According to PET-OMat-S (machine-learned potential), K$_3$Au$_3$Sb$_2$ in R$\bar{3}$m, rhombohedral ([0001] axis strained uniaxially by +1.5%) has an E$_{strained}$ − E$_{unstrained}$ of 0.623 meV per atom and a uniaxial stress σ (positive in tension) of 0.414 GPa.
According to rev-vdW-DF2, PbSnI$_4$ in R$\bar{3}$m, rhombohedral has a ΔE$_f$ of -0.88 eV/atom.
At the LDA level, Cu2NCl in C2 shows a N(E) within ~0.2 eV of E$_F$ of 0.414 states/eV per atom and a Fermi velocity averaged over the Fermi surface of 3.738 10⁵ m/s.
According to PBEsol, Sr$_2$Ca$_2$As$_2$O in Cmm2, orthorhombic ((100) in-plane biaxial strain of -2%) has a directionally averaged hole effective mass (harmonic mean) of 0.453 m_e, an E$_{strained}$ − E$_{unstrained}$ of 7.538 meV per atom and an average in-plane normal stress (+ tensile, − compressive) of -2.482 GPa.